{"compound": "CrRuIrGa intermetallic", "space_group": "R3m", "system": "-1% [1-100] uniaxial strain", "method": "DFT-r2SCAN", "remark": "doubtful: the average over energy may be far from the value at the Fermi level itself, and can even change the other way", "DOS near E_F (about ±0.4 eV) [states/eV per atom]": 0.275}
{"compound": "Ge1 S4 Sc5 Se1", "space_group": "C2/m", "system": "(010) plane strained biaxially by +1.2%", "method": "DFT-PBEsol", "DOS near E_F (about ±0.4 eV) [states/eV per atom]": 0.220, "strain energy E_s [meV atom⁻¹]": 3.355, "avg. in-plane stress (+ = tension) [GPa]": 2.212}
{"compound": "BaCaCd2Bi4", "space_group": "Imma", "method": "vdW-DF2", "remark": "doubtful", "DOS near E_F (about ±0.4 eV) [states/eV per atom]": 0.297}
{"compound": "magnesium silver phosphide MgAg₄P₂", "space_group": "P4₂/mnm", "method": "DFT-PBEsol", "remark": "doubtful", "DOS near E_F (about ±0.4 eV) [states/eV per atom]": 0.142}
{"compound": "Br1 Cr2 I1 Te2", "space_group": "Pmm2", "system": "ferromagnetic order", "method": "r2SCAN+rVV10", "DOS near E_F (about ±0.4 eV) [states/eV per atom]": 0.216, "near-E_F spin polarization [%]": 61.41, "maximum spin magnetic moment on a single atom [μB]": 3.341}
{"compound": "Zr5Ge3", "space_group": "P63/mcm", "system": "-1% biaxial strain in the (0001) plane", "method": "DFT-PBEsol", "DOS near E_F (about ±0.4 eV) [states/eV per atom]": 0.542, "strain energy E_s [meV atom⁻¹]": 4.304, "avg. in-plane stress (+ = tension) [GPa]": -3.485}
{"compound": "TaMn3Pd12", "space_group": "P4/mmm", "method": "DFT-r2SCAN", "DOS near E_F (about ±0.4 eV) [states/eV per atom]": 0.607, "near-E_F spin polarization [%]": -10.07, "maximum spin magnetic moment on a single atom [μB]": 4.182}
{"compound": "MnFe₄Pt₃Pd₄ intermetallic", "space_group": "Pmmm", "system": "same cell size and shape as MnFe₄Pt₃Ni₄", "method": "DFT-r2SCAN", "DOS near E_F (about ±0.4 eV) [states/eV per atom]": 0.608, "near-E_F spin polarization [%]": -48.90, "isotropic shear modulus μ (Hill approximation) [GPa]": 109.9, "Young's modulus (Voigt–Reuss–Hill average) [GPa]": 295.9, "maximum spin magnetic moment on a single atom [μB]": 3.876, "Poisson's ratio (Voigt–Reuss–Hill average)": 0.346}
{"compound": "CoGa₂ intermetallic", "space_group": "Fddd", "method": "BEEF-vdW", "DOS near E_F (about ±0.4 eV) [states/eV per atom]": 0.634}
{"compound": "barium ruthenium oxide Ba₂Ru₃O₈", "space_group": "C2/m", "system": "biaxially strained by -3.6% in the (001) plane, cell otherwise fixed", "method": "DFT (LDA)", "DOS near E_F (about ±0.4 eV) [states/eV per atom]": 0.647}
{"compound": "tantalum molybdenum selenide TaMo₄Se₁₀", "space_group": "P1", "method": "r2SCAN+D3(BJ)", "DOS near E_F (about ±0.4 eV) [states/eV per atom]": 0.333}
{"compound": "S1 Se1 Sn1", "space_group": "P4/mbm", "system": "same cell size and shape as PbSeS", "method": "LAK", "DOS near E_F (about ±0.4 eV) [states/eV per atom]": 0.037}
{"compound": "barium niobium oxide Ba₂Nb₅O₉", "space_group": "P4/mmm", "system": "biaxially strained by +3% in the (001) plane, cell otherwise fixed", "method": "rMS-RPBEl", "DOS near E_F (about ±0.4 eV) [states/eV per atom]": 0.199}
{"compound": "LuLi6Se8", "space_group": "Fm-3m", "method": "DFT-PBEsol", "DOS near E_F (about ±0.4 eV) [states/eV per atom]": 0.922}
{"compound": "SnGe5", "space_group": "P21/m", "system": "+1.5% biaxial strain in the (001) plane", "method": "v2-sregTM", "DOS near E_F (about ±0.4 eV) [states/eV per atom]": 0.061}
{"compound": "As1 Lu2 Te1", "space_group": "P3m1", "method": "DFT-PBEsol", "DOS near E_F (about ±0.4 eV) [states/eV per atom]": 0.376, "maximum phonon frequency at Γ (simulation cell) [cm-1]": 210.0, "energy relative to the P63/mmc ordering [meV atom⁻¹]": 51.95}
{"compound": "Mn₄GaAl₃ intermetallic", "space_group": "Pmmm", "system": "ferromagnetic order", "method": "DFT-r2SCAN", "DOS near E_F (about ±0.4 eV) [states/eV per atom]": 0.508, "near-E_F spin polarization [%]": -37.00, "maximum spin magnetic moment on a single atom [μB]": 2.921}
{"compound": "CrAu₅ intermetallic", "space_group": "C2/m", "system": "+1% [001] uniaxial strain", "method": "DFT-r2SCAN", "DOS near E_F (about ±0.4 eV) [states/eV per atom]": 0.341, "maximum spin magnetic moment on a single atom [μB]": 3.899}
{"compound": "W₂FePt₉ intermetallic", "space_group": "P4/mmm", "method": "LDA (VWN)", "DOS near E_F (about ±0.4 eV) [states/eV per atom]": 1.121, "near-E_F spin polarization [%]": -32.25, "maximum spin magnetic moment on a single atom [μB]": 3.152}
{"compound": "Mo₆Al₇ intermetallic", "space_group": "R-3m", "system": "+2% [0001] uniaxial strain, lateral dimensions fixed", "method": "DFT (LDA)", "DOS near E_F (about ±0.4 eV) [states/eV per atom]": 0.596}
{"compound": "Fe₄CoNi₁₅ intermetallic", "space_group": "P4/mmm", "system": "-3% [110] uniaxial strain", "method": "optPBE-vdW", "DOS near E_F (about ±0.4 eV) [states/eV per atom]": 1.014, "near-E_F spin polarization [%]": -64.43, "maximum spin magnetic moment on a single atom [μB]": 2.793}
{"compound": "Hf1 Se2 Sn2 Te6 Zr1", "space_group": "Pm", "system": "same cell size and shape as HfZrTi₂Se₂Te₆", "method": "r2SCAN+rVV10", "DOS near E_F (about ±0.4 eV) [states/eV per atom]": 0.359}
{"compound": "Sc8ZrN6", "space_group": "R-3", "system": "at 4.5 GPa", "method": "DFT (LDA)", "DOS near E_F (about ±0.4 eV) [states/eV per atom]": 0.369}
{"compound": "C1 Si6 V10", "space_group": "P-31m", "method": "SG4", "DOS near E_F (about ±0.4 eV) [states/eV per atom]": 0.711}
{"compound": "Sr₂PdGa₃ intermetallic", "space_group": "P6₃/mmc", "method": "DFT-PBEsol", "DOS near E_F (about ±0.4 eV) [states/eV per atom]": 0.448, "relative energy vs. the P-6m2 polymorph [meV atom⁻¹]": -2.25}
{"compound": "copper tin telluride Cu₂SnTe₃", "space_group": "Cmc2₁", "system": "(001) plane strained biaxially by -2%", "method": "DFT-r2SCAN", "DOS near E_F (about ±0.4 eV) [states/eV per atom]": 0.245, "strain energy E_s [meV atom⁻¹]": 8.359, "avg. in-plane stress (+ = tension) [GPa]": -2.213}
{"compound": "chromium antimonide CrSb₂", "space_group": "Pnn2", "system": "+2% [100] uniaxial strain", "method": "DFT (LDA)", "DOS near E_F (about ±0.4 eV) [states/eV per atom]": 0.422, "maximum spin magnetic moment on a single atom [μB]": 2.945, "measured": "unstrained CrSb2 (phase not stated): ordered moment = 1.94 μB (for Cr, 4 K, neutron diffraction)"}
{"compound": "Mn₆InGa₃Al₂ intermetallic", "space_group": "Cm", "method": "MS0", "DOS near E_F (about ±0.4 eV) [states/eV per atom]": 0.432, "near-E_F spin polarization [%]": -34.24, "maximum spin magnetic moment on a single atom [μB]": 2.708}
{"compound": "CaPd6Bi", "space_group": "Cmmm", "method": "vdW-DF3-opt1", "DOS near E_F (about ±0.4 eV) [states/eV per atom]": 0.512}
{"compound": "ScIn2S4", "space_group": "Imma", "method": "DFT-PBEsol", "DOS near E_F (about ±0.4 eV) [states/eV per atom]": 0.395}
{"compound": "zirconium niobium platinum antimonide ZrNbPt₁₂Sb₂", "space_group": "I4/mmm", "method": "MS-PBEl", "DOS near E_F (about ±0.4 eV) [states/eV per atom]": 0.626}
{"compound": "Ta₄VW intermetallic", "space_group": "Pmma", "method": "DFT (LDA)", "DOS near E_F (about ±0.4 eV) [states/eV per atom]": 1.237}